DFT results

The reaction N-SiH2Cl* + H → N-SiHCl* + H2 (hydrogen abstraction by a radical; following N-H* + SiH2Cl2 → N-SiH2Cl* + HCl; the grafted Si is bonded to one NH of the surface) on β-Si3N4(0001) with 6.0 NH2 and 6.0 NH per nm² (1.50 nm² cell) was studied in r²SCAN+rVV10 (remark: not checked against measurements), where its barrier height referenced to the adsorbed state equals 0.02 eV, its TS energy vs. separated reactants equals -0.09 eV, its reverse activation energy from the adsorbed products equals 0.61 eV and its Ea,overall incl. desorption (largest energy increase from any state to a later one) equals 0.05 eV.
Within RPBE//r²SCAN+rVV10, the reaction O-MoO2Cl* + H2O → O-MoO2(OH)* + HCl (co-reactant's ligand exchange; following O-H* + MoO2Cl2 → O-MoO2Cl* + HCl; the grafted Mo is bonded to one O and one OH of the surface) on amorphous InGaZnO4 with 6.9 OH groups per square nanometer (1.16 nm² cell) (remark: r2SCAN+rVV10 missed its lab check on barriers; a higher saddle may lie on the way; no saddle was found; one patch of a glass that a learned potential made; the barrier may be largely the molecule's release from another site) is found to have a barrier height referenced to the adsorbed state of 0.83 eV.
The reaction F* + HfCl4 → Cl* + HfFCl3 on amorphous SiO2 slab terminated by 4.1 F per nm² (1.45 nm² cell) was studied in rev-vdW-DF2//r²SCAN+rVV10 (remark: r2SCAN+rVV10 missed its lab check on barriers; an unconfirmed saddle; one patch of a glass that a learned potential made; the slab has a lower form), where its surface reaction barrier starting from the adsorbed state equals 0.91 eV and its apparent activation energy relative to the separated reactants equals 0.47 eV.
Within PBE0-D3(BJ) on r²SCAN+rVV10 geometries, the reaction Si-O + NH3 → Si-NH2 + H-O of one molecule with one Si-O bond in a-Al2SiO5 (at one 1.57 Å bond picked for a low transition state, with the attacked Si bonded to 4 O, and the leaving O to 1 Si and 1 Al at an angle of 147° to the bond) (remark: barely checked against measurements; a learned potential made the glass; other bonds change too; probably about 0.2 eV too low, to judge by coupled cluster on molecules; the search is unsure in glasses with a metal; includes the molecule's move from another atom, where it may react more easily; the attacked bond doesn't fully break) is found to have an activation barrier ΔE‡ referenced to the molecule's most stable precursor state at the bond of 1.48 eV.
Within r²SCAN+rVV10, the reaction Hf(NMe2)4 → Hf(NMe2)3* + NMe2* (Hf(NMe2)4 = tetrakis(dimethylamido)hafnium) on 0.50 ML O/Mo(110) in the (2×1) phase (3-fold hollow sites) (1.12 nm² cell) (remark: this method missed its lab check on barriers; from a constrained structure, not a true saddle; the adsorbed molecule has a nearly broken bond) is found to have a surface reaction barrier starting from the adsorbed state of 3.60 eV.
The etch step *PtF + *F → PtF2(g) (the Pt is an adatom, and takes F from the terrace) on Pt(111) with a terrace F density of 0.9 per nm² (1.07 nm² cell) was studied in rev-vdW-DF2//r²SCAN+rVV10 (remark: not checked against measurements; its electronic state is in doubt), where its ΔE‡ equals 0.23 eV.
The reaction O-H* + Mo(NtBu)2(NMe2)2 → O-Mo(NtBu)2(NMe2)* + HNMe2 (Mo(NtBu)2(NMe2)2 = bis(tert-butylimido)bis(dimethylamido)molybdenum) at a full inhibitor layer of butylphosphonic acid (bound by BuPO3H2 + OH* → PC4H10O3* + H2O; 5.4 per nm²) on amorphous Al2O3 surface bearing 7.2 OH groups per nm² (1.11 nm² cell) was studied in optB88-vdW//r²SCAN+rVV10 (remark: not checked against measurements; crowded by its periodic images; from a constrained structure, not a true saddle; one patch of a glass that a learned potential made; the reference layer relaxed to a lower form; the slab has a lower form), where its surface reaction barrier starting from the adsorbed state equals 18.98 eV.
Within r²SCAN+rVV10, the reaction GeCl4(g) → GeCl3* + Cl* (dissociative adsorption) at two bonded surface atoms (bare Ge and bare Ge) on otherwise H-covered Ge(110) (1.36 nm² cell) (remark: this method missed its lab check on barriers) is found to have a barrier height referenced to the adsorbed state of 0.25 eV, a TS energy vs. separated reactants of -0.13 eV, a reverse activation energy of 2.11 eV and an overall activation energy, largest rise from any state to a later one of 0.25 eV.
Within optB88-vdW//r²SCAN+rVV10, the reaction HfCp2Cl2 → Hf(C5H5)Cl2* + C5H5* (HfCp2Cl2 = dichlorobis(cyclopentadienyl)hafnium) on clean Cu(111) (0.88 nm² cell) (remark: r2SCAN+rVV10 missed its lab check on barriers; a higher saddle may lie on the way; crowded by its periodic images; the saddle covers only part of the step) is found to have a surface reaction barrier starting from the adsorbed state of 1.21 eV and an apparent activation energy relative to the separated reactants of 0.27 eV.
The reaction Si-H* + SiH2(NEt2)2 → Si-SiH2(NEt2)* + HNEt2 (ligand exchange on a hydrogen-ended surface) on Si(100)-(2×1):H, one H per surface dimer atom (1.18 nm² cell) was studied in RPBE//r²SCAN+rVV10 (remark: not checked against measurements; a higher saddle may lie on the way; a lower path may exist; crowded by its periodic images; the saddle covers only part of the step; the saddle may be that of another motion), where its barrier height referenced to the adsorbed state equals 1.03 eV, its TS energy vs. separated reactants equals 1.53 eV and its Ea,overall incl. desorption (largest energy increase from any state to a later one) equals 1.53 eV.
Within rev-vdW-DF2//r²SCAN+rVV10, the reaction Hf(NEtMe)4 → HfC12H32N4(H)* (in which the surface's O-H bond parts, with what it took from the surface in brackets; Hf(NEtMe)4 = tetrakis(ethylmethylamido)hafnium) at a full inhibitor layer of acetylacetone (enol) (bound by Hacac + OH* → C5H7O2* + H2O; 3.3 per nm²) on amorphous HfO2 surface bearing 6.7 OH groups per nm² (1.19 nm² cell) (remark: not checked against measurements; crowded by its periodic images; one patch of a glass that a learned potential made) is found to have a surface reaction barrier starting from the adsorbed state of 1.57 eV.
The reaction MoOF4 → MoF4* + O* at a full inhibitor layer of acetic acid (bound by AcOH → C2H3O2* + ½ H2; 7.4 per nm²) on clean W(110) (1.48 nm² cell) was studied in rev-vdW-DF2//r²SCAN+rVV10 (remark: not checked against measurements; from a constrained structure, not a true saddle; the adsorbed precursor is ionized, so this holds only at about one per cell; the inhibitors move aside, over an unknown barrier), where its surface reaction barrier starting from the adsorbed state equals 2.86 eV.